Calculated properties

Calculations on Al on Sn's site next to Al on Sn's site in rutile SnO2 (P42/mnm) (charge -1, spin 1/2, about Cs symmetry, nucleus: Sn with 6 O at 2.05 to 2.11 Å, 3.55 Å from the atom with the most spin) with hybrid DFT (HSE06) (remark: the isotropic part lacks core polarization) yield a principal ¹¹⁹Sn hyperfine coupling constant of smallest magnitude of 11.7 MHz, an intermediate-magnitude principal component of the tin-119 hyperfine interaction of 13.2 MHz and a largest-magnitude principal value of the ¹¹⁹Sn hyperfine tensor of 13.5 MHz.